First-principles data

With r2SCAN+rVV10, we obtain for NaAgBiCl5 (C2/c) an average atomic basin volume of sodium from Bader analysis of 10.1 Å3, an average atomic basin volume of silver from Bader analysis of 23.1 Å3, an average atomic basin volume of bismuth from Bader analysis of 20.4 Å3 and an average atomic basin volume of chlorine from Bader analysis of 32.9 Å3.

With r2SCAN, we obtain for Sc6Au2ON (No. 225) a Vzz at the N nucleus of 0.00 ×10²¹ V/m².

With r2SCAN, we obtain for YScZr2As4 (P2/m) an imaginary dielectric function ε2 (interband only) at 3 eV of 10 and an imaginary dielectric function ε2 (interband only) at 5 eV of 11.

Calculations on MgHf8 (No. 139) with r2SCAN yield a real part of the dielectric function at 633 nm of -4.7 and an absorptive part ε2 of the complex permittivity for 633 nm light of 19.